bare Ru(0001), HfCl4 adsorbed on a full inhibitor layer of 1,2,4-triazole (bound by triazole → C2H3N3*; 3.8 per nm²), 1.57 nm² cell by transition-state theory on optB88-vdW//r²SCAN+rVV10 (remark: not checked against measurements; with estimated vibrations) => Arrhenius activation energy of molecular desorption (250 °C) 2.28 eV, log10 of the rate constant of molecular desorption in s⁻¹ (150 °C) -9.5, log10 of the rate constant of molecular desorption in s⁻¹ (250 °C) -4.3, log10 of the rate constant of molecular desorption in s⁻¹ (350 °C) -0.8
bare amorphous HfO2, MoCl5 adsorbed on a full inhibitor layer of aniline (bound by aniline → C6H6N* + H*; 1.7 per nm²), less one molecule per cell,, 1.19 nm² cell by transition-state theory on optB88-vdW//r²SCAN+rVV10 (remark: not checked against measurements; one patch of a glass that a learned potential made; the reference layer relaxed to a lower form; with estimated vibrations) => Arrhenius activation energy of molecular desorption (400 °C) 2.69 eV, log10 of the rate constant of molecular desorption in s⁻¹ (250 °C) -9.2, log10 of the rate constant of molecular desorption in s⁻¹ (400 °C) -3.4, log10 of the rate constant of molecular desorption in s⁻¹ (550 °C) 0.3